According to HSE12s, the (110) surface of WPd2Ag [P4/mmm] (3.9 Å film) has a density of states within about 0.2 eV of the Fermi level of 0.505 states/eV per atom.

At the PBEsol level, the YScSb(1 0 0) surface [P4/nmm] (4.3 Å thick film) shows a density of states within about 0.2 eV of the Fermi level of 1.736 states/eV per atom.

According to HSE06, the (10-10) surface of Ru2Ir2CuAl3 [R-3m] (6.1 Å film) has a density of states within about 0.2 eV of the Fermi level of 0.487 states/eV per atom.

According to HSE06, the La$_3$Co(1 0 0) surface [Pnma] (6.9 Å thick film) has a density of states within about 0.2 eV of the Fermi level of 0.730 states/eV per atom.

According to N12-SX, the Al$_2$AsSb(1 1 0) surface [Amm2] (7.7 Å thick film) has a density of states within about 0.2 eV of the Fermi level of 0.078 states/eV per atom.

At the HSE06 level, Y4ScSb5 [I4/m] shows a density of states within about 0.2 eV of the Fermi level of 0.101 states/eV per atom.

At the r2SCAN level, the Sc$_3$Te$_2$S$_2$(0 1 0) surface [C2/m] (9.4 Å thick film) shows a density of states within about 0.2 eV of the Fermi level of 0.412 states/eV per atom.

At the HSE06 level, the NbTi$_2$C$_3$(10-10) surface [P-3m1] (13.3 Å thick film) shows a density of states within about 0.2 eV of the Fermi level of 0.137 states/eV per atom.

At the LDA level, the Ti$_4$VPd$_3$(1 1 0) surface [P4/mmm] (8.1 Å thick film) (remark: doubtful: the average over energy may be far from the value at the Fermi level itself, and can even change the other way) shows a density of states within about 0.2 eV of the Fermi level of 1.424 states/eV per atom.

At the PBEsol level, the Sc$_5$HfZn$_6$(0 1 0) surface [Cmmm] (20.9 Å thick film) shows a density of states within about 0.2 eV of the Fermi level of 1.057 states/eV per atom.

At the r2SCAN level, a 2D form of ruthenium(III) iodide (RuI$_3$) [P-31m] (1L) shows a density of states within about 0.2 eV of the Fermi level of 0.546 states/eV per atom, a spin polarisation near the Fermi level of -98.56 % and a largest spin moment on one atom of 0.684 μB.

At the r2SCAN level, the Mg$_2$ScPd$_2$(10-10) surface [P-3m1] (11.7 Å thick film) shows a density of states within about 0.2 eV of the Fermi level of 0.448 states/eV per atom.

According to r2SCAN, the (11-20) surface of YCu3P2 [P-3m1] (7.9 Å film) has a density of states within about 0.2 eV of the Fermi level of 0.098 states/eV per atom.

According to r2SCAN, the In$_6$N$_3$PAs$_2$(10-10) surface [P31m] (17.3 Å thick film) has a density of states within about 0.2 eV of the Fermi level of 0.047 states/eV per atom.

At the vdW-DF2 level, the NiCu$_4$(1 0 1) surface [I4/mmm] (9.9 Å thick film) shows a density of states within about 0.2 eV of the Fermi level of 0.560 states/eV per atom.

According to WC, the Fe$_2$PtPdNi$_2$(1 1 0) surface [P4/mmm] (7.4 Å thick film) has a density of states within about 0.2 eV of the Fermi level of 1.125 states/eV per atom, a spin polarisation near the Fermi level of -60.78 % and a largest spin moment on one atom of 3.146 μB.

At the LDA level, the Fe$_3$Al$_5$(1 1 0) surface [P4/mmm] (10.4 Å thick film) shows a density of states within about 0.2 eV of the Fermi level of 0.698 states/eV per atom, a spin polarisation near the Fermi level of -54.84 % and a largest spin moment on one atom of 1.571 μB.

According to HSE06, the TaRhNiZn(1 0 0) surface [I-4m2] (7.7 Å thick film) has a density of states within about 0.2 eV of the Fermi level of 0.435 states/eV per atom.

According to PBEsol, the HfCoGe$_2$(1 0 1) surface [P4/nmm] (10.4 Å thick film) has a density of states within about 0.2 eV of the Fermi level of 0.649 states/eV per atom.

According to r2SCAN, the Ti$_2$Rh$_4$Ni$_2$B(1 0 1) surface [I4/mmm] (8.8 Å thick film) has a density of states within about 0.2 eV of the Fermi level of 0.944 states/eV per atom.

According to PBEsol, the (11-20) surface of Ti4AlSnC2 [P-6m2] (4.6 Å film) has a density of states within about 0.2 eV of the Fermi level of 0.720 states/eV per atom.

According to LDA, the (11-20) surface of Ti4InSnC2 [P-6m2] (6.2 Å film) has a density of states within about 0.2 eV of the Fermi level of 0.841 states/eV per atom.

According to PBEsol, the Mg$_2$Zn$_3$Ga$_4$(1 1 0) surface [Fmmm] (4.4 Å thick film) (remark: doubtful: the cells may differ in a second way, such as a distortion that only some of them made, so their differences needn't come from the stated change) has a density of states within about 0.2 eV of the Fermi level of 0.333 states/eV per atom.

At the optB86b-vdW level, a (0 0 1)-oriented surface of hafnium monoboride (HfB) [Cmcm] (8.0 Å thick film) shows a density of states within about 0.2 eV of the Fermi level of 0.559 states/eV per atom.

At the r2SCAN level, a slab cut parallel to the (001) plane of Ni$_4$ZnO$_5$ (t$_{film}$ ≈ 7 Å, surface ∥ parent {110}_cubic) (remark: not the ground state) shows a density of states within about 0.2 eV of the Fermi level of 0.362 states/eV per atom, a spin polarisation near the Fermi level of -31.78 % and a largest spin moment on one atom of 1.557 μB.

At the r2SCAN level, the CaZr$_4$Zn$_5$(1 0 1) surface [P4/mmm] (13.2 Å thick film) shows a density of states within about 0.2 eV of the Fermi level of 0.727 states/eV per atom.

According to PBEsol, the NiAs-type titanium(II) sulfide(11-20) surface (4.8 Å thick film) has a density of states within about 0.2 eV of the Fermi level of 0.904 states/eV per atom.

At the r2SCAN level, LaCuCoP2 [I-4m2] (remark: doubtful: it relaxed to a cell whose proportions differ from the given one's by over 8%) shows a density of states within about 0.2 eV of the Fermi level of 0.664 states/eV per atom.

At the PBEsol level, a (1 0 0)-oriented surface of dihafnium silicide (Hf$_2$Si) [I4/mcm] (13.0 Å thick film) shows a density of states within about 0.2 eV of the Fermi level of 0.630 states/eV per atom.

At the HSE06 level, the Au$_4$CuGa(1 0 0) surface [Cmmm] (8.3 Å thick film) shows a density of states within about 0.2 eV of the Fermi level of 0.246 states/eV per atom.

According to BEEF-vdW, the (110) surface of Fe2Co2Ni [I4mm] (6.9 Å film) has a density of states within about 0.2 eV of the Fermi level of 1.122 states/eV per atom, a spin polarisation near the Fermi level of -75.19 % and a largest spin moment on one atom of 2.934 μB.

According to SCAN+rVV10, La$_3$Bi$_2$S [P-3m1] has a density of states within about 0.2 eV of the Fermi level of 0.378 states/eV per atom.